Relaxed structures from a DFT study of the reaction CH3OH* → CH2OH* + H* on Mo(321) precovered with 7.2 Cl per nm²

They can include metastable forms and reference structures, such as a clean host or a free molecule. Learned potentials proposed many of the starting structures, and made any amorphous part.

A slab (Cl8Mo66), relaxed in rev-vdW-DF2 with the first 30 atoms held:
74
Lattice="9.9571 0 0 -1.9914 11.1768 0 0 0 25" pbc="T T F"
Mo 0 0 6
Mo 7.966 1.863 6
Mo 5.974 3.726 6
Mo 3.983 5.588 6
Mo 1.991 7.451 6
Mo 0 9.314 6
Mo 2.987 0.532 6.841
Mo 0.996 2.395 6.841
Mo 8.961 4.258 6.841
Mo 6.97 6.121 6.841
Mo 4.978 7.983 6.841
Mo 2.987 9.846 6.841
Mo 5.974 1.065 7.683
Mo 3.983 2.927 7.683
Mo 1.991 4.79 7.683
Mo 0 6.653 7.683
Mo 7.966 8.516 7.683
Mo 5.974 10.379 7.683
Mo 8.961 1.597 8.525
Mo 6.97 3.46 8.525
Mo 4.978 5.322 8.525
Mo 2.987 7.185 8.525
Mo 0.996 9.048 8.525
Mo -0.996 10.911 8.525
Mo 3.983 0.266 9.366
Mo 1.991 2.129 9.366
Mo 0 3.992 9.366
Mo 7.966 5.854 9.366
Mo 5.974 7.717 9.366
Mo 3.983 9.58 9.366
Mo 6.98 0.807 10.232
Mo 5.003 2.661 10.207
Mo 3.002 4.538 10.233
Mo 1.018 6.389 10.21
Mo -0.979 8.262 10.213
Mo 6.993 10.123 10.204
Mo 0.047 1.309 11.063
Mo 8.002 3.171 11.079
Mo 6.012 5.025 11.065
Mo 4.015 6.902 11.075
Mo 2.038 8.756 11.062
Mo 0.04 10.633 11.072
Mo 6.987 7.456 11.797
Mo 4.995 0.017 11.87
Mo 3.002 1.864 11.896
Mo 1.01 3.748 11.872
Mo -0.987 5.582 11.899
Mo 4.996 9.302 11.905
Mo 7.972 0.45 12.715
Mo 3.998 4.176 12.708
Mo -0.008 7.909 12.705
Mo 5.962 2.307 12.831
Mo 1.961 6.054 12.827
Mo 7.972 9.781 12.78
Mo 0.997 1.213 13.511
Mo 8.966 2.898 13.47
Mo 6.96 4.942 13.494
Mo 4.986 6.621 13.489
Mo 2.969 8.668 13.506
Mo 1.01 10.342 13.47
Mo 6.032 8.924 14.249
Mo 4 1.574 14.344
Mo 7.928 7.191 14.309
Mo 1.902 3.419 14.358
Mo -0.022 5.299 14.371
Mo 3.935 10.851 14.403
Cl 7.062 3.095 15.118
Cl 3.058 6.825 15.135
Cl -0.907 10.539 15.124
Cl 3.737 3.384 15.996
Cl 5.534 10.139 16.232
Cl -0.738 6.88 16.27
Cl 4.631 0.327 16.378
Cl 0.592 3.954 16.36
